tetragonal Pd5AgSe (space group #123) by HISS (remark: doubtful) → electronic DOS in a window of about ±0.2 eV centered on the Fermi energy 0.314 states/eV per atom